First-principles data

With r2SCAN with hybrid band edges, we obtain for GaN covered by Ta$_{0.8}$Ba$_{0.2}$O$_{2.2}$ (remark: a learned potential made the glass; this method failed a lab check: barrier for electrons) a conduction band offset (barrier for electrons) of 1.45 eV.

Calculations on fcc Pd (111) on top of foordite SnNb$_{2}$O$_{6}$ (100) with r2SCAN+rVV10 (remark: this method failed a lab check: work of separation) yield a W$_{sep}$ of 1.44 J m-2.

With r2SCAN+rVV10 with HSE06 band edges, we obtain for cubic SrHg (110) on cubic SiGe (110) (remark: this method failed a lab check: a barrier's change between two metals on one substrate) an E$_{c}$ − E$_{F}$ at the interface of 0.876 eV and an E$_{F}$ − E$_{v}$ at the interface of 0.133 eV.

With r2SCAN+rVV10 with HSE06 band edges, we obtain for a bilayer with HfNBr on top of InSe (remark: this method failed a lab check: barrier for holes) a VBO (bottom layer − the top layer) of 0.576 eV.

Calculations on trigonal SrMg$_{2}$N$_{2}$ (10$\bar{1}$1) on top of cubic BeSe (110) with r2SCAN+rVV10 yield a W$_{sep}$ of 0.758 J m-2, a minimum distance across the interface d$_{min}$ of 1.56 Å and an interfacial dipole shift of -1.67 eV.

Calculations on cubic PbTiO$_{3}$ (100)/TiO$_{2}$ (112) (I4$_{1}$/amd) with r2SCAN+rVV10 with HSE06 band edges yield a VBO (film − the substrate) of 2.83 eV and a CBO (film − the substrate) of 1.95 eV.

Calculations on cubic TbHg (110) on top of cubic TiC (100) with r2SCAN+rVV10 yield a W$_{sep}$ of 2.30 J m-2, a minimum distance across the interface d$_{min}$ of 2.33 Å and a work function difference (film minus the substrate) of -0.911 eV.

Calculations on trigonal Te (10$\bar{1}$0) on top of orthorhombic InVO$_{4}$ (010) with r2SCAN+rVV10 yield a W$_{sep}$ of 0.461 J m-2, a minimum distance across the interface d$_{min}$ of 2.97 Å and an interfacial dipole shift of -1.19 eV.